Computed values

non-crystalline SiO₂ with 4.1 surface OH groups per square nanometer, reaction O-H* + AlMe2(OiPr) → O-AlMe(OiPr)* + CH4 (AlMe2(OiPr) = isopropoxodimethylaluminium), 1.45 nm² cell, gas at 10 Pa by transition-state theory on HSE06-D3(BJ)//r2SCAN+rVV10 (remark: r2SCAN+rVV10 missed its lab check on sticking probabilities; one patch of a glass that a learned potential made; the adsorbed and transition states count from slightly different forms of the surface; the slab has a lower form; with estimated vibrations) → log10 of the rate constant from the adsorbed state in s⁻¹ at 250 °C 6.0
the first intermediate in the aqueous cleavage of the W-O bond of WO2(OH)-OWO2OH (a cluster model of WO3) by acetic acid, 3 further explicit waters, etchant at 1 mol/L, a path on which the metal first binds the new group; at this point: with the bond whole and a new group other than water on the metal by ωB97M-V/SMD//B3LYP-D4 → Wiberg bond order (WBO) of the tungsten–oxygen bond to the leaving group 0.60, central W atomic charge (IAO) 2.06 e, leaving O atom charge (IAO) -0.82 e
surface step CH₂NC(CH₃)NC* + O* → CHNC(CH₃)NC* + OH* on the (111) face of iridium by optB88-vdW//rev-vdW-DF2 (remark: the same calculation in rev-vdW-DF2 missed its lab check) → barrier height from the separately adsorbed reactants 1.05 eV
zinc-blende GaSb (space group F4̄3m, cubic), point defect Naᵢ, in the growth that favours it most, with chemical potentials relative to the elements of -0.78 eV for Na by r2SCAN+rVV10 with HSE06 band edges + a hydrogenic model with r2SCAN's band mass (remark: an unsure finite-size correction; a lower state may be missing; not checked against measurements) → charge-state 0 formation energy (EF at the VB maximum) 1.26 eV
Hf₀.₅Zr₀.₅O₂ in the polar orthorhombic Pca2_1 structure with Gd replacing 6.25% and Ce replacing 3.12% of the cations, charge-balanced by vacancies on 1.56% of the O sites, stress-free, one quasi-random Zr15Hf14Gd2CeO63 cell, uniform polarization reversal with the polar and spacer layers swapping roles by DFT-LDA (remark: not checked against measurements) → polarisation switching barrier 39.7 meV per formula unit, energy of the switched state relative to the initial state, with the dopant sites unchanged 24.5 meV per formula unit, ferroelectric polarization Ps along c, half of the total reversal 2P_s 48.0 μC/cm2
Cu(CH3N(CH3)CH2CH(CH2)O)(dmap) adsorbed on Al-terminated θ-CuAl2(001), dmap: 1-dimethylamino-2-propoxide by RPBE//rev-vdW-DF2 (remark: the same calculation in rev-vdW-DF2 missed its lab check; a bond is so stretched that an adsorbate may be little more than its pieces) → formation energy relative to Cu(s), CH₄(g), H₂O(g), NH₃(g) and H₂(g) 11.18 eV
4H-SiC (space group P6₃mc, hexagonal), (N_C–Oᵢ) defect complex, 4H polytype, charge 0, spin 1/2, on the quasi-cubic site of C, about Cs symmetry, nucleus: Si with 1 N at 1.81 Å and 3 C at 1.87 Å, 2.73 Å from the atom with the most spin by hybrid DFT (HSE06) (remark: this charge is never the stable one; rough, as it's sensitive to the k-mesh; the isotropic part lacks core polarization) → ²⁹Si A-tensor principal component of least magnitude -6.06 MHz, ²⁹Si A-tensor principal component of second-largest magnitude -6.77 MHz, largest-magnitude principal component of A(²⁹Si) -15.5 MHz
V_O + 2 F near the amorphous SiO₂/amorphous InGaZnO₄ interface, model 2, 0.5 Å into the amorphous SiO2 from interface 2 by hybrid DFT (HSE06) (remark: one site in one model) → net magnetic moment (spin only) in charge state 0 0.00 Bohr magnetons
a single Mo adatom on W(110) with Ru in a quarter of its top layer by r2SCAN+rVV10 (remark: the added element's arrangement is assumed) → minimum adatom–Ru distance in the ground-state adsorption geometry 2.36 Å, adatom height at the lowest-energy site, relative to the outermost atom of the clean surface 1.62 Å, Bader charge in the most favourable adsorption site 0.05 e, Hirshfeld spin moment (absolute value) of the adsorbed atom at its global-minimum adsorption site 0.00 Bohr magnetons
the 180° domain wall on (10-10) in wurtzite GaN, the zigzag inversion boundary IDB*, at +3% biaxial strain across the polar axis by r2SCAN+rVV10 (remark: not checked against measurements) → DW energy 285.6 mJ/m², Peierls barrier of the domain wall per unit area 444.2 mJ/m², lattice depinning field of the domain wall moving as a whole, 0 K 24 MV/cm, change in polarization across the domain wall 246.8 μC/cm2
NiSi (space group Pnma, orthorhombic), In diffusing by the vacancy mechanism, on Si's site, paired with a vacancy of Si, axes b < a < c, rich limits set by the pure elements or spontaneous vacancies, ignoring other compounds by RPBE on r2SCAN geometries (remark: the same calculation in r2SCAN missed its lab check; an upper bound; diffusion in real samples may be far faster) → Ea for diffusion, equilibrium cv, Ni-rich 1.75 eV, Ea for diffusion, equilibrium cv, Si-rich 2.68 eV
reaction Ru(Me-amd)2(CO)2* + H* → Ru(Me-amd)(CO)2* + HMe-amd* on Ru(0001) precovered with 10.1 H per nm², 1.59 nm² cell, HMe-amd: N,N'-dimethylacetamidine, Me-amd: N,N'-dimethylacetamidinate by r2SCAN+rVV10//rev-vdW-DF2 (remark: the same calculation in rev-vdW-DF2 missed its lab check on clean surfaces' barriers; the search may have missed a lower arrangement of the layer; the clean surface's value is doubtful; the barrier may be too low, as DFT didn't follow the whole path; DFT didn't follow the whole path; the clean surface's cell may differ in width) → TS energy shift, covered minus clean surface, gas-referenced 0.82 eV
gas-phase reaction HfEtCl3 → HfCl3 + Et by a collision-limit estimate on ωB97M-V//PBE0-D3(BJ) (remark: not checked against measurements) → log10 of an upper bound on the high-pressure rate constant in s⁻¹ at 200 °C -14.5, log10 of an upper bound on the high-pressure rate constant in s⁻¹ at 300 °C -8.6, log10 of an upper bound on the high-pressure rate constant in s⁻¹ at 400 °C -4.6
cyclo-CH₂CH₂CH₂CHCH adsorption structure on RhAl(110) with Al/Rh surface termination by rev-vdW-DF2 (remark: this method missed its lab check on binding energies) → Gibbs adsorption energy within the harmonic approximation at 200 °C and 10 Pa 0.13 eV, Gibbs adsorption energy within the harmonic approximation at 300 °C and 10 Pa 0.41 eV, Gibbs adsorption energy within the harmonic approximation at 400 °C and 10 Pa 0.68 eV
low-density a-InGaZnO₄ (ρ = 4.75 g/cm³), In atom (with a share of the trapped electrons; neighbours O at 2.27, 2.27, 2.29 and 2.40 Å; nearest metal Zn at 2.68 Å; 1.6 Å from the defect) at an O vacancy (charge 0; the missing O was bonded to 1 In and 3 Zn; nearest metals Zn at 1.6 Å, In at 1.6 Å, Zn at 2.3 Å, Zn at 3.0 Å and Zn at 3.1 Å) by HSE06 on r2SCAN geometries (remark: such values missed their lab check, which had only other elements; a learned potential made the glass; includes a lasting rearrangement of the glass) → ¹¹⁵In NQCC (C_Q) -212 MHz, quadrupolar asymmetry parameter ηQ 0.26
TiN (space group Fm3̄m, cubic), Heᵢ diffusion, under 1 bar of He, as if the solution stayed dilute and no compound formed by r2SCAN+rVV10 + harmonic transition-state theory on rescaled r2SCAN geometries and vibrations (remark: not checked against measurements) → base-10 logarithm of the permeability in atoms per meter per second at 100 °C -64.3, base-10 logarithm of the permeability in atoms per meter per second at 400 °C -28.4, base-10 logarithm of the permeability in atoms per meter per second at 800 °C -11.8
substitutional F at the O site in amorphous SiO₂ between two Pt(111) electrodes, 2.2 Å from the electrode's outer plane at interface 1, at a site bonded to 2 Pt + 1 Si, 9.9×10¹³ per cm² by hybrid DFT (HSE06) (remark: one site in one model; run without spin) → number of electrons the electrode gains from the defect, from Bader analysis 0.43, atoms-in-molecules (AIM) net charge on the fluorine atom -0.88 e
one absorbed water molecule (undissociated or split into a hydroxyl pair) in an amorphous oxide with cation ratio In:Ga:Zn = 4:2:3, at a site beside a void where it rests at charge 0 as two hydroxyls, with O bonded to Zn at 1.93 Å, Ga at 1.96 Å, and O bonded to Ga at 1.92 Å, Zn at 1.97 Å, In at 2.44 Å, Fermi level at the conduction band minimum, against water vapour by hybrid DFT (HSE06) (remark: a learned potential made the glass; not checked against measurements, and a related check on crystals missed; without dispersion; one site in one model) → E_form, charge state 0 -0.98 eV
dipolar dissociation (DD) channel e⁻ + AsOCl₂ → O⁻ + [AsCl₂]⁺ + e⁻ (gas phase) by r2SCAN-D4//ωB97X-D3(BJ) (remark: not checked against measurements) → thermodynamic threshold (T = 0 K) 10.67 eV
a-InGaZnO (In:Ga:Zn = 3:1:1), O atom (bonded to 2 In and 2 Zn; 3.10 Å from the defect) at interstitial H (charge -1; as H on metal; nearest metals Zn at 1.6 Å, Zn at 1.7 Å, In at 2.6 Å, In at 2.7 Å and In at 3.5 Å) by HSE06 on r2SCAN geometries (remark: such values missed their lab check; a learned potential made the glass; usually not the lowest form at this charge; includes a lasting rearrangement of the glass) → C_Q (e²qQ/h) of ¹⁷O -1.89 MHz
polar orthorhombic Hf₀.₅Zr₀.₅O₂ (space group 29) with cation-site Ga at 6.25% and compensating O vacancies on 1.56% of the O sublattice, stress-free, one quasi-random Hf15Zr15Ga2O63 cell by DFT-LDA (remark: not checked against measurements) → lattice parameter a 5.185 Å, unit-cell dimension along the b axis 4.986 Å, lattice constant c 5.013 Å
SiO₂/Si₀.₇₅Ge₀.₂₅(001) strained to Si, Si dangling bond (backed by two Si and one Ge, a centre of the Pb family) near the interface, 0.9 Å into the Si0.75Ge0.25 from interface 1, total charge 0, reaction: Si-H + H2O → Si-OH + H2 by r2SCAN+rVV10 (remark: one path at one site in one model; an end point may not be fully relaxed; not checked against measurements) → reverse energy barrier 1.80 eV
SnPdMgLi (space group F4̄3m, cubic), r2SCAN structure by LAK + Boltzmann transport with a constant mean free path (remark: the same calculation in r2SCAN missed its lab check) → ordinary low-field Hall coefficient RH at 295 K (negative for electrons) 2.60 ×10⁻¹⁰ m³/C
In-doped 4H-SiC (P6₃mc, 1.0×10²¹ cm⁻³, 2.08% of Si sites substituted), periodic array of neutral dopants, site beside 4 C (hexagonal), at the undoped r2SCAN lattice, site symmetry 3m, no spin-orbit coupling by TASK on r2SCAN geometries (remark: not checked against measurements; another form is close in energy, and other methods may prefer it) → energy difference between the valence band edge and the Fermi level (Ev − EF) 0.119 eV, EC − EF 3.033 eV
ZrN (space group Fm3̄m, cubic), Tiᵢ diffusion by RPBE on r2SCAN geometries (remark: not checked against measurements) → migration barrier in all three dimensions 0.60 eV, E_sol of Ti at the highest saddle point (μ_Ti = E_bulk) 8.60 eV
reaction [Al(C₂HO₄)(H₂O)₄]²⁺ ⇌ [Al(C₂O₄)(H₂O)₄]⁺ + H⁺ in aqueous solution, ligand, in any protonation state: oxalate by ωB97M-V/SMD//B3LYP-D4 with no outer waters and a literature proton hydration energy (remark: this method missed its lab check; the method's mean absolute error on like measurements is 4.1 log units) → pKa (25 °C) -9.2, standard reaction Gibbs energy at 25 °C -52.5 kJ/mol
gas-phase reaction e + Ta(NH₂) → Ta⁺ + NH₂ + 2e by B2GP-PLYP-D3(BJ)//ωB97X-D3(BJ) (remark: not checked against measurements; spin-contaminated; an atom's spin-orbit lowering may be too small) → thermodynamic threshold (T = 0 K) 11.52 eV
SiF₄(ads) on PtSi(011) (b < a < c setting) with outermost Si layer by rev-vdW-DF2 (remark: this method missed its lab check on binding energies) → Gibbs adsorption energy within the harmonic approximation at 200 °C and 10 Pa 0.86 eV, Gibbs adsorption energy within the harmonic approximation at 300 °C and 10 Pa 1.07 eV, Gibbs adsorption energy within the harmonic approximation at 400 °C and 10 Pa 1.27 eV
Ti grown pseudomorphically on Re(0001) by RPBE (remark: the same calculation in r2SCAN+rVV10 missed its lab check on wetting) → energy cost per film atom of growing monolayer 1 from strain-free bulk metal (negative when wetting is favoured) -0.23 eV, film growth energy per atom for monolayer 2, referenced to the relaxed bulk metal 0.13 eV, film growth energy per atom for monolayer 3, referenced to the relaxed bulk metal 0.13 eV, change in surface energy on adding the first monolayer, relative to the bulk metal -0.55 J m⁻², cohesive energy per atom of the first monolayer on the substrate, including film–substrate bonding, vs. free atoms (positive = bound) 5.04 eV, overlayer-to-subsurface energy difference per atom, E_sub − E_surf, for the first ML capped by one substrate layer 0.04 eV
(0001)-oriented β-Si₃N₄ with 6.0 NH₂ and 6.0 NH surface species per nm², gain peak (mostly the antisymmetric deformation of CH3 bonded to C) in the infrared difference spectrum (after less before, reacting groups only, field normal to the surface, 20 cm-1 line width) of the step N-H* + Hf(NEtMe)4 → N-Hf(NEtMe)3* + HNEtMe, 1.5 nm² cell by r2SCAN+rVV10 (remark: not checked against measurements; the product may have lower forms) → integrated absorption intensity A gained per cell, as for one IR line of equal height 12 km/mol
amorphous InZnO_x (In/Zn = 1/3), Zn atom (neighbours O at 1.94, 1.96 and 1.97 Å; H at 1.74 Å; nearest metal Zn at 3.03 Å; 1.74 Å from the defect) at an O vacancy holding one H (charge +1; as H on metal; the missing O was bonded to 1 In and 3 Zn; nearest metals Zn at 1.9 Å, In at 2.1 Å, Zn at 2.3 Å, Zn at 2.8 Å and Zn at 3.2 Å) by HSE06 on r2SCAN geometries (remark: such values missed their lab check; a learned potential made the glass) → ⁶⁷Zn quadrupolar coupling constant C_Q 23.2 MHz, quadrupolar asymmetry parameter ηQ 0.53
an isolated pair of neutral W and Pb atoms, lowest electronic state found, head-on collision, by centre-of-mass energy by scalar-relativistic CCSD(T) (remark: not checked against measurements; lacks spin-orbit coupling, which matters here) → minimum approach distance at an energy of 30 eV 1.582 Å, minimum approach distance at an energy of 100 eV 1.294 Å